First-principles data

Ta(NH2)(HI)I4/ε-TaN(10-11) (N-terminated surface) | rev-vdW-DF2 (remark: some starts fell apart, so it may be short-lived) | closest I(ads)–Ta(surf) contact: 2.90 Å | closest N(ads)–Ta(surf) contact: 2.18 Å | max. Ta-I bond length (adsorbate): 3.05 Å | internal I-H bond length of the adsorbate: 1.66 Å | internal Ta-N bond length of the adsorbate: 2.22 Å
SiI2 surface species on a TaSi2(10-12) slab with silicon termination | rev-vdW-DF2 (remark: some starts fell apart, so it may be short-lived) | closest I(ads)–Ta(surf) contact: 3.00 Å | nearest-neighbor distance from adsorbate Si to surface Si: 2.41 Å | closest Si(ads)–Ta(surf) contact: 2.52 Å | max. I-Si bond length (adsorbate): 2.69 Å